Calculated properties

When Ca2NbO3 [C2/m] is calculated with hybrid DFT (HSE06) (remark: doubtful: a missing or small moment may come from starting with too little spin, or none), the density of states within about 0.4 eV of the Fermi level is 0.198 states/eV per atom.

When monoclinic PdSi2Zr2 [C2/m, #12] is calculated with DFT (r2SCAN), the density of states within about 0.4 eV of the Fermi level is 0.563 states/eV per atom and the highest zone-centre vibration of the computed cell is 434.0 cm⁻¹.

When HfNb2V3N6 [P312] is calculated with DFT-LDA, the density of states within about 0.4 eV of the Fermi level is 0.469 states/eV per atom and the largest spin moment on one atom is 0.000 μB.

When CuAl5 [I4/mcm] is calculated with SG4, the density of states within about 0.4 eV of the Fermi level is 0.345 states/eV per atom.

When monoclinic As6CdGe3Zn2 [C2, #5] is calculated with HSEsol, the density of states within about 0.4 eV of the Fermi level is 0.044 states/eV per atom.

When orthorhombic As3C2Cu [Cmcm, #63] is calculated with HSE06+D3(BJ), the density of states within about 0.4 eV of the Fermi level is 0.230 states/eV per atom.

We ran r2SCAN+D3(BJ) on HfMo3S5Te3 [P3m1] and found that its density of states within about 0.4 eV of the Fermi level is 0.205 states/eV per atom, its spin polarisation near the Fermi level is 26.30 % and its largest spin moment on one atom is 0.259 μB.

We ran DFT (PBEsol) on trigonal Ag2CuPd3 [P-3m1, #164] and found that its density of states within about 0.4 eV of the Fermi level is 1.020 states/eV per atom, its shear modulus (Hill average) is 32.30 GPa, its Young's modulus (Hill average) is 90.85 GPa, its highest zone-centre vibration of the computed cell is 211.7 cm⁻¹, its energy of mixing from PdCu and PdAg in the Pm-3m structure is 38.60 meV/atom and its Poisson's ratio (Hill average) is 0.406.

We ran r2SCAN+D3(BJ)-ATM on triclinic AlBi4In4Sb [P1, #1] and found that its density of states within about 0.4 eV of the Fermi level is 0.063 states/eV per atom.

We ran AM05 on Mg2Ga2PN [Imma] and found that its density of states within about 0.4 eV of the Fermi level is 0.230 states/eV per atom.

When tetragonal AgCuHf4 [P4/mmm, #123] is calculated with DFT (r2SCAN), the density of states within about 0.4 eV of the Fermi level is 0.498 states/eV per atom.

When monoclinic Ge2Sc6Se3Si [C2/m, #12] is calculated with hybrid DFT (HSE06), the density of states within about 0.4 eV of the Fermi level is 0.148 states/eV per atom and the highest zone-centre vibration of the computed cell is 330.8 cm⁻¹.

When V2MoTe6 [C2/m] is calculated with HSE12s, the density of states within about 0.4 eV of the Fermi level is 0.259 states/eV per atom.

When orthorhombic Hf2SnTa [Ama2, #40] is calculated with DFT (PBEsol), the density of states within about 0.4 eV of the Fermi level is 1.164 states/eV per atom, the shear modulus (Hill average) is 29.05 GPa, the Young's modulus (Hill average) is 81.40 GPa, the highest zone-centre vibration of the computed cell is 210.1 cm⁻¹, the energy of mixing from Hf3Sn and Ta3Sn in the Pm-3n structure is 43.37 meV/atom and the Poisson's ratio (Hill average) is 0.401.

We ran TM on trigonal LuN2Sc [P3m1, #156] and found that its density of states within about 0.4 eV of the Fermi level is 0.044 states/eV per atom.

When tetragonal Ag5CuPt2 [I4/mmm, #139] is calculated with HSE12, the density of states within about 0.4 eV of the Fermi level is 0.207 states/eV per atom and the energy of mixing from PtCu3 and PtAg3 in the Pm-3m structure is 35.11 meV/atom.

We ran rev-vdW-DF2 on orthorhombic Co2Ga3HgNi2 [Fmmm, #69] and found that its density of states within about 0.4 eV of the Fermi level is 0.627 states/eV per atom, its spin polarisation near the Fermi level is -11.14 % and its largest spin moment on one atom is 0.696 μB.

We ran DFT (r2SCAN) on trigonal BiCsF6K [P3m1, #156] (remark: doubtful: the average over energy may be far from the value at the Fermi level itself, and can even change the other way) and found that its density of states within about 0.4 eV of the Fermi level is 0.293 states/eV per atom.

We ran HSEsol+SOC on tetragonal AgPt [P4/nmm, #129] (4 + 4 superlattice) and found that its density of states within about 0.4 eV of the Fermi level is 0.571 states/eV per atom.

When orthorhombic Ni3Pd [Fmmm, #69] is calculated with DFT-LDA, the density of states within about 0.4 eV of the Fermi level is 1.615 states/eV per atom, the spin polarisation near the Fermi level is -56.37 % and the largest spin moment on one atom is 0.672 μB.

When tetragonal BaPtSi2Sn [I4mm, #107] is calculated with r2SCAN+SOC, the density of states within about 0.4 eV of the Fermi level is 0.320 states/eV per atom and the energy of mixing from BaPtSn3 and BaPtSi3 in the I4mm structure is 42.13 meV/atom.

We ran OFR2 on CaCdCu4O6 [Pmm2] (+3% biaxial strain in the (100) plane) and found that its density of states within about 0.4 eV of the Fermi level is 0.298 states/eV per atom.

We ran DFT (r2SCAN) on monoclinic Cu2SnY2 [P2/m, #10] and found that its density of states within about 0.4 eV of the Fermi level is 0.615 states/eV per atom.

We ran hybrid DFT (HSE06) on orthorhombic CuHfTiW [Imm2, #44] and found that its density of states within about 0.4 eV of the Fermi level is 0.592 states/eV per atom.